Simulation summary

Calculations on dissociative electron attachment to gas-phase HfI2 yielding HfI⁻ + I with r2SCAN-D4//ωB97X-D3(BJ) (remark: not checked against measurements; includes a large, rough spin-orbit shift) yield a thermochemical onset at 0 K of 2.95 eV.
With PBE0-D3(BJ)/SMD//B3LYP-D4, we obtain for the aqueous Ga(OH)2(H2O)-NH2 + HF reaction (Ga–N cleavage, GaN cluster model) (3 additional explicit waters, etchant concentration 1 mol/L, via initial coordination of the entering group to the metal) (remark: this method missed its lab check; the metal has fewer neighbors than in many solids, so may react far more easily than its film; the metal may hold too few waters; ωB97M-V's barriers on metals are below measured ones) a ΔG‡(25 °C, largest rise from reactants or any earlier minimum) of 44.5 kJ/mol and a per-bond log10 TST rate (rate in s⁻¹) for 1 M etchant at T = 25 °C of 5.0.
Calculations on the reaction Si(OH)(g) → Si(g) + OH(g) with ωB97M-V//ωB97X-D3(BJ) (remark: not checked against measurements) yield a dissociation energy at 0 K of 5.10 eV.
With PBEsol + spin-orbit coupling + Landauer transport, we obtain for the hcp Ru(0001) / fluorite PtAl2(110) junction (stack given from the bottom up, 15/4 in-plane cell matching, maximum strain 1.5%, parallel close-packed rows) (remark: the same calculation in r2SCAN missed its lab check on sharp joins of pure metals; an idealized interface; a lower structure may exist) a RA of 1.65 fΩ m², an average reflection probability R for electrons incident from the lower Ru side of 75.9 %, an average reflection probability of electrons arriving from the overlying PtAl2 of 54.6 % and a Landauer conductance per unit cross-sectional area of 0.3947 ×10¹⁵ S/m².
Calculations on a Zn atom (bonded to 5 O; 3.21 Å from the defect) at an O vacancy holding two H (charge 0; as two H on metals; the missing O was bonded to 2 In and 1 Zn; nearest metals In at 2.0 Å, Zn at 2.1 Å, In at 2.1 Å, Zn at 3.6 Å and Zn at 3.6 Å) in amorphous InGaZnO4 of low density (5.53 g/cm³) with DFT-r2SCAN (remark: such values missed their lab check; a learned potential made the glass) yield a C_Q(⁶⁷Zn) of -16.4 MHz and an asymmetry parameter η of the electric field gradient tensor of 0.50.
Calculations on Ni substituting for Se in free-standing monolayer 2H-MoSe2 with rev-vdW-DF2 (remark: not checked against measurements) yield a formation energy when neutral (from fcc Ni and solid Se) of 3.07 eV.
With rev-vdW-DF2, we obtain for one Cu atom on suspended single-layer 1H-TaS2 with one O substituting for S on the upper side (at the highest point of the minimum-energy path through the sheet) a height relative to the layer mid-plane (negative below) of 0.23 Å, a net atomic charge of Cu from Bader analysis of 0.33 e, an atomic moment of copper by Hirshfeld analysis of 0.00 μ_B, a total magnetic moment of 0 μ_B, a shortest copper–oxygen distance of 2.01 Å and a shortest copper–sulfur distance of 2.24 Å.
Calculations on the reaction Cu(iPr-amd)* → Cu(CH3CH(CH2)NC(CH3)NCH(CH3)CH3)* + H* on Al-terminated θ-CuAl2(001) precovered with 15.9 Al per nm² (1.83 nm² cell, iPr-amd: N,N'-diisopropylacetamidinate) with optB88-vdW//rev-vdW-DF2 (remark: the same calculation in rev-vdW-DF2 missed its lab check on clean surfaces' barriers; the clean surface was searched harder than the layer) yield a difference in gas-referenced transition-state energy between the covered and clean surfaces (covered − clean) of 0.30 eV.
With ωB97M-V//ωB97X-D3(BJ), we obtain for gaseous Rh(EtCp)(C2H4)⁻ (anion of: (ethylcyclopentadienyl)(ethylene)rhodium) a spin multiplicity of the lowest electronic state of 2.
Calculations on AlCl3 on β-Si3N4(0001) (6.0 Cl/nm², 6.0 NH/nm²) (associative (non-dissociative) adsorption at 0.67 nm⁻²) with RPBE-D3//r2SCAN+rVV10 (remark: not checked against measurements; counts from the monomer, though the vapour can be largely dimers) yield a binding energy to the surface (negative if bound) of -0.38 eV.
With DFT-r2SCAN, we obtain for nitrogen incorporated interstitially at the coincidence phase boundary between Si-terminated, (111)-oriented CoSi2 and (0001)-oriented ruthenium (1 solute per 0.86 nm², 7:13 surface unit cell match, twist angle 5.2°, Ru strain 2% and 2%) (remark: not checked against measurements; an idealized interface, with no sites tried inside the Ru; the conductor would break within itself first) a free-surface segregation energy from an interstitial site in bulk CoSi2 (negative if bound) (solute on the Ru fracture surface) of -2.99 eV.
Calculations on the reaction Ti* + NbF5(g) → [1 Nb in Ti's place, with 1 F adsorbed]* + TiF4(g) at a top Ti atom (originally bonded to 5 O) on (110)-oriented rutile TiO2 with a bare surface (1.15 nm² slab cell) with rev-vdW-DF2//r2SCAN+rVV10 (remark: not checked against measurements; sensitive to the slab's thickness) yield a reaction energy of the conversion of -0.88 eV.
Calculations on the gas-phase dissociative ionization e⁻ + SiCl(NMe2)2 → SiCl(NMe2) + NMe2⁺ + 2 e⁻ with r2SCAN-D4//ωB97X-D3(BJ) (remark: not checked against measurements; a ground state's spin is unsure; the ion is taken intact, though it has a lower isomer) yield a thermochemical onset at 0 K of 10.58 eV.
Calculations on a free-standing 1.72 nm thick (100) film of TaAs (I41md) (10 atomic layers, 300 K, current along [010]) with DFT-r2SCAN (remark: not checked against measurements; very sensitive to the Fermi level) yield a ballistic conductance per unit width of 2.51 G₀/nm, a specific ballistic conductance G_b/A of 0.113 ×10¹⁵ S/m², a bulk-normalized ballistic conductance per area of 2.77 and a conductivity normalised by its bulk value at the same constant τ of 1.56.
Calculations on a surface Ru atom (bonded to 9 Ru; 1.2 Å below the surface's top heavy atom; one of 4 alike) of O-precovered Ru(0001) (0.25 ML, hcp sites, 2×2) with RPBE ΔSCF on r2SCAN+rVV10 geometries yield a Ru 3d5/2 BE (vs. E_F, one-point calibration to experiment) of 279.50 eV and a Ru 3d5/2 binding energy shift relative to the substrate peak of -0.49 eV.
With scalar-relativistic r2SCAN, we obtain for a single gas-phase pair of neutral Ti and Cd atoms (lowest-energy spin-unrestricted solution found) (remark: the basis may hold a barely bound electron too tightly) a ⟨S²⟩(R = 0.25 Å) of 2.00.